Simulation summary

Compound & Space group & Functional & Result \\
\hline
TaPt$_2$ & Immm, no. 71 & r2SCAN meta-GGA & unit cell dimension a 2.835 Å; b lattice parameter 3.917 Å; cell parameter along the c axis 8.536 Å; density 20.01 g cm⁻³; mean nearest-neighbor separation 2.791 Å; min. Ta–1NN distance 2.791 Å \\
Cu$_2$Ag$_3$ & C2/m, no. 12 & r2SCAN meta-GGA & calculated energy gap 0.0 eV \\